Computed values

Q: What does r²SCAN give for Ge3Sn3Pb2 (space group C2)?
A: The D_calc is 6.446 g/cm3, the average nearest-neighbor distance ⟨dNN⟩ is 2.638 Å, the lattice parameter a is 8.946 Å, the b is 12.68 Å, the lattice parameter c is 6.337 Å and the lattice parameter β (conventional cell) is 134.9 °.

Q: What does r²SCAN give for TiV2SnO (space group Cmcm)?
A: The D_calc is 6.657 g/cm3, the average nearest-neighbor distance ⟨dNN⟩ is 2.183 Å, the lattice parameter a is 3.365 Å, the b is 10.56 Å, the lattice parameter c is 7.989 Å and the average distance d_avg from Ti to the 2 nearest atoms is 2.025 Å.

Task: estimate the r²SCAN result for La3YSn4 (space group Cm).
Answer: D_calc 6.534 g/cm3, average nearest-neighbor distance ⟨dNN⟩ 3.148 Å, lattice parameter a 9.513 Å, b 8.824 Å, lattice parameter c 6.397 Å and lattice parameter β (conventional cell) 111.9 °

Q: What does HSE06 give for ScGa2CrO6 (space group R3)?
A: The D_calc is 5.430 g/cm3, the average nearest-neighbor distance ⟨dNN⟩ is 1.937 Å, the lattice parameter a is 5.073 Å, the lattice parameter c is 13.69 Å and the average distance d_avg from Ga to the 6 nearest atoms is 2.019 Å.

Q: What does PBEsol give for K4Cd2PbSn (space group Amm2)?
A: The D_calc is 3.974 g/cm3, the average nearest-neighbor distance ⟨dNN⟩ is 3.247 Å, the lattice parameter a is 6.386 Å, the b is 10.86 Å, the lattice parameter c is 8.522 Å and the average distance d_avg from Cd to the 2 nearest atoms is 2.811 Å.

Q: What does PBEsol give for CdIn2Sn6 (space group Immm)?
A: The D_calc is 7.590 g/cm3, the average nearest-neighbor distance ⟨dNN⟩ is 3.273 Å, the lattice parameter a is 4.588 Å, the b is 10.01 Å, the lattice parameter c is 10.05 Å and the average distance d_avg from In to the 12 nearest atoms is 3.322 Å.

Task: estimate the r²SCAN result for MgHf4TiNi6 (space group Imm2).
Answer: D_calc 10.40 g/cm3, average nearest-neighbor distance ⟨dNN⟩ 2.589 Å, lattice parameter a 4.373 Å, b 6.278 Å, lattice parameter c 13.24 Å and average distance d_avg from Ti to the 8 nearest atoms 2.561 Å

Q: What does HSE06 give for MgIn2S2Te2 (space group C2)?
A: The D_calc is 4.388 g/cm3, the average nearest-neighbor distance ⟨dNN⟩ is 2.568 Å, the lattice parameter a is 8.394 Å, the b is 11.70 Å, the lattice parameter c is 5.997 Å and the lattice parameter β (conventional cell) is 132.6 °.

Task: estimate the r²SCAN result for Fr4K2I3Cl3 (space group P-3m1).
Answer: D_calc 4.250 g/cm3, average nearest-neighbor distance ⟨dNN⟩ 3.540 Å, lattice parameter a 5.075 Å, lattice parameter c 25.53 Å, average distance d_avg from I to the 6 nearest atoms 3.772 Å and average distance d_avg from Cl to the 6 nearest atoms 3.491 Å

Task: estimate the r²SCAN result for Pd3Au3Ag3InSn5 (space group R3).
Answer: D_calc 10.48 g/cm3, average nearest-neighbor distance ⟨dNN⟩ 2.738 Å, average distance d_avg from Sn to the 6 nearest atoms 2.818 Å and average distance d_avg from In to the 6 nearest atoms 2.922 Å

Q: What does r²SCAN give for Ba4SeSTe2 (space group Pmm2)?
A: The D_calc is 4.824 g/cm3, the average nearest-neighbor distance ⟨dNN⟩ is 3.312 Å, the lattice parameter a is 4.774 Å, the b is 6.843 Å, the lattice parameter c is 9.646 Å and the average distance d_avg from Se to the 6 nearest atoms is 3.346 Å.

Task: estimate the r²SCAN result for Au9In3BiSb2 (space group R3).
Answer: D_calc 12.54 g/cm3, average nearest-neighbor distance ⟨dNN⟩ 2.760 Å, lattice parameter a 8.089 Å, lattice parameter c 18.02 Å, average distance d_avg from Bi to the 11 nearest atoms 3.234 Å and average distance d_avg from Sb to the 11 nearest atoms 3.194 Å

Q: What does r²SCAN give for HfZrSi4 (space group P-1)?
A: The D_calc is 6.421 g/cm3, the average nearest-neighbor distance ⟨dNN⟩ is 2.557 Å, the lattice parameter a is 5.181 Å, the b is 5.181 Å, the lattice parameter c is 7.587 Å and the average distance d_avg from Hf to the 10 nearest atoms is 2.796 Å.

Task: estimate the HSE06 result for ZnSnO3 (space group C2).
Answer: D_calc 4.586 g/cm3, average nearest-neighbor distance ⟨dNN⟩ 1.961 Å and average distance d_avg from Sn to the 4 nearest atoms 1.947 Å

Q: What does r²SCAN give for Sr3Au6Zn3Al2Ga (space group F222)?
A: The D_calc is 9.085 g/cm3, the average nearest-neighbor distance ⟨dNN⟩ is 2.743 Å, the lattice parameter a is 6.161 Å, the b is 11.39 Å, the lattice parameter c is 18.38 Å and the average distance d_avg from Ga to the 4 nearest atoms is 2.633 Å.

Q: What does r²SCAN give for Zr6GaSb2 (space group P-62m)?
A: The D_calc is 7.205 g/cm3, the average nearest-neighbor distance ⟨dNN⟩ is 2.874 Å, the lattice parameter a is 7.634 Å, the lattice parameter c is 3.930 Å and the average distance d_avg from Zr to the 11 nearest atoms is 3.164 Å.